First-principles data

Formula, Symmetry, System, Functional, net unpaired spin inside the atomic Voronoi polyhedron [electrons]
diamond cubic Si, Fd-3m, "pair made of substitutional Au and substitutional Sn, charge 0, spin 1/2, about Cs symmetry, nucleus: Si with 4 Si at 2.32 to 2.36 Å, 4.7 Å from the atom with the most spin, mean of 2 alike", DD-PBE0 on HSE06 geometries, 0.018
bixbyite Y2O3, -, "pair made of substitutional F on the O site and the O vacancy, charge 0, spin 1/2, about C1 symmetry, nucleus: Y with 5 O at 2.21 to 2.36 Å, 3.88 Å from the atom with the most spin", PBEsol on HSE06 geometries, 0.064
monoclinic ZrO2, P21/c, "substitutional vanadium on the Zr site, charge -1, spin 1, about C1 symmetry, nucleus: Zr with 7 O at 2.08 to 2.27 Å, 3.42 Å from the atom with the most spin", DD-PBE0 on HSE06 geometries, 0.002
zircon-type HfSiO4, -, "pair made of substitutional Al on the Si site and substitutional Ti on the Hf site, charge +2, spin 3/2, about C1 symmetry, nucleus: Hf with 8 O at 2.05 to 2.31 Å, 4.05 Å from the atom with the most spin", r2SCAN on HSE06 geometries, -0.013